Computed values

* SiO₂(101) (α-cristobalite, 4.9 single silanols/nm²), band of the C-H stretch of CH3 bonded to N (mixed with the antisymmetric C-H stretch of CH3 bonded to N; the higher in wavenumber of 2 such; one mode per cell) at the reacting site after the step La-O-H* + Hf(NMe2)4 → La-O-Hf(NMe2)3* + HNMe2 (earlier: LaCp3 binds at O-H and loses Cp as CpH, then H2O replaces the grafted group's Cp with OH, releasing CpH (twice)), 1.6 nm² supercell: DFT (PBEsol) (remark: not checked against measurements; another conformer than in r2SCAN+rVV10; other bonds also changed, which the equation doesn't show; the product may have lower forms; rough, from few k-points) integrated IR absorption intensity per cell, summed over both in-plane polarisations 33 km/mol
* otherwise H-terminated Si(001)-2×1, band of the antisymmetric Ge-H stretch of GeH3 bonded to Ge (2 modes per cell) at the reacting site after the step Ge2H6(g) → Ge2H5* + H* (at the two atoms of one dimer (bare Si and bare Si)), 2.4 nm² supercell: rev-vdW-DF2 (remark: not checked against measurements; the product may have lower forms) IR intensity per cell with the field normal to the surface 58 km/mol